Computed values

| Crystal | Symmetry | System | Theory | Remark | Result |
|---|---|---|---|---|---|
| H-transfer step from adsorbed CH3CH(CH3)OH to the Co(0001) surface, CH3CH(CH3)OH* → CH3C(CH3)OH* + H* | - | - | rev-vdW-DF2 | not checked against measurements | reaction energy (each species adsorbed separately) 0.24 eV |
| SiF3CH3(ads) on CoSi2(111) with Si termination | - | - | optB88-vdW//rev-vdW-DF2 | the same calculation in rev-vdW-DF2 missed its lab check on binding energies | harmonic free energy of adsorption at 10 Pa (200 °C) 0.77 eV; harmonic free energy of adsorption at 10 Pa (300 °C) 0.99 eV; harmonic free energy of adsorption at 10 Pa (400 °C) 1.21 eV |
| Li3Pd | No. 225 | r2SCAN-relaxed structure | r2SCAN + SOC + Boltzmann transport with a constant mean free path | not checked against measurements | transverse orbital magnetoresistance Δρ/ρ (averaged over three axes, with field times mean free path at 100 T nm) 1.2 %; transverse orbital magnetoresistance Δρ/ρ (averaged over three axes, with field times mean free path at 1000 T nm) 23 %; longitudinal orbital magnetoresistance Δρ/ρ (averaged over three axes, with field times mean free path at 100 T nm) 0.33 %; longitudinal orbital magnetoresistance Δρ/ρ (averaged over three axes, with field times mean free path at 1000 T nm) 5.0 % |
| the gas-phase dissociative electron attachment e⁻ + BF2I → BFI + F⁻ | - | - | r2SCAN-D4//ωB97X-D3(BJ) | not checked against measurements | thermochemical threshold energy at 0 K 3.64 eV |
| porous OSG (SiCOH) with CH3/Si = 2/3 (Si27C18O45H54 cell) | - | reaction Si-CH3 + HCl → Si-Cl + CH4 of one molecule with one Si-CH3 bond, at a typical Si–C linkage of 1.84 Å, target Si bonded to 3 O and 1 C, leaving C to 3 H and 1 Si, with Si–C–X angles of 111°, 111° and 112° | PBE0-D3(BJ) on r2SCAN+rVV10 geometries | barely checked against measurements; the glass is a bond-switching model; probably about 0.2 eV too low, to judge by coupled cluster on molecules | transition-state energy (relative to the free gas and the empty glass) 1.76 eV; activation barrier (from the molecule's lowest state beside the bond) 2.08 eV |
| beta-Ga2O3 | - | N interstitial defect, total magnetic moment 2 μB for q = +1 and 1 μB for q = 0, metastable configuration at q = +1 | HSE06 | the host also self-traps holes; such energies were too low in their lab check | vertical emission energy if radiative (hole capture at charge 0) 0.79 eV; vertical photoionization energy (hole release from charge +1) 3.65 eV |
| low-density non-crystalline InGaZnO4 (mass density 4.75 g/cm³) | - | O atom (bonded to 1 In, 1 Ga and 2 Zn; 2.61 Å from the defect) at an O vacancy (charge +2; the missing O was bonded to 1 In, 1 Ga and 2 Zn; nearest metals Zn at 2.0 Å, Ga at 2.1 Å, Zn at 2.1 Å, In at 2.9 Å and Zn at 3.1 Å) | r²SCAN | such values missed their lab check; a learned potential made the glass | quadrupole coupling C_Q of ¹⁷O 2.92 MHz; field-gradient asymmetry η 0.39 |
| In-Ga-Zn oxide (amorphous, 1:1:4 metal atomic ratio) | - | Zn atom (bonded to 4 O; 3.40 Å from the defect) at an O vacancy holding one H (charge +1; as H on metal; the missing O was bonded to 1 In, 1 Ga and 2 Zn; nearest metals Ga at 1.9 Å, Zn at 2.0 Å, In at 2.5 Å, Zn at 2.6 Å and Zn at 3.3 Å) | r²SCAN | such values missed their lab check; a learned potential made the glass | quadrupole coupling C_Q of ⁶⁷Zn 18.4 MHz; field-gradient asymmetry η 0.25 |